- In2Al2S3Se (space group Pm), +0.75% biaxial strain in the (010) plane: GGA-PBEsol longest center-to-vertex distance in the Se coordination polyhedron 2.678 angstrom, strain perpendicular to the (010) plane -0.294 %
- monoclinic ordered W0.25Mo0.75SSe (space group #6), (001) in-plane biaxial strain of -1%: PBE+D3(BJ) longest center-to-vertex distance in the Se coordination polyhedron 2.529 angstrom, strain perpendicular to the (001) plane 0.395 %
- Al2Ga6Te3Se3S2 (space group Pm), at 6 GPa: r²SCAN+D3(BJ) longest center-to-vertex distance in the Se coordination polyhedron 2.474 angstrom, change in cell volume -12.54 %
- triclinic Li2H6SeSO10 (space group #1): GGA-PBEsol longest center-to-vertex distance in the Se coordination polyhedron 1.731 angstrom
- orthorhombic CoVSe4 (space group #65), at 7.5 gigapascals: LDA longest center-to-vertex distance in the Se coordination polyhedron 2.365 angstrom, change in cell volume -5.730 %
- Hf2SnSe6 (space group Immm), at 1 GPa: GGA-PBE longest center-to-vertex distance in the Se coordination polyhedron 3.084 angstrom, change in cell volume -1.471 %
- orthorhombic Pd3Nb2Se8 (space group #55), (001) in-plane biaxial strain of -2%: r²SCAN longest center-to-vertex distance in the Se coordination polyhedron 2.631 angstrom, strain perpendicular to the (001) plane 0.501 %
- orthorhombic CdSSe4 (space group #31), uniaxial strain ε = -1.6% along [100]: r²SCAN+D3(BJ) longest center-to-vertex distance in the Se coordination polyhedron 2.910 angstrom, average strain perpendicular to the loading direction 0.452 %
- BiSbSeTe2 (space group Cm), -1.6% uniaxial strain along [100]: r²SCAN+D3(BJ) longest center-to-vertex distance in the Se coordination polyhedron 3.265 angstrom, average strain perpendicular to the loading direction 0.329 %
- triclinic ordered InSe0.25S0.75 (space group #1): r²SCAN+D3(BJ) longest center-to-vertex distance in the Se coordination polyhedron 2.687 angstrom
- monoclinic PdNb2S3Se3 (space group #8), uniaxial strain ε = +1.6% along [010]: PBE+D3(BJ) longest center-to-vertex distance in the Se coordination polyhedron 2.730 angstrom, average strain perpendicular to the loading direction -0.275 %
- orthorhombic CoSe (space group #63), (001) in-plane biaxial strain of -2%: GGA-PBE longest center-to-vertex distance in the Se coordination polyhedron 2.438 angstrom, strain perpendicular to the (001) plane 1.073 %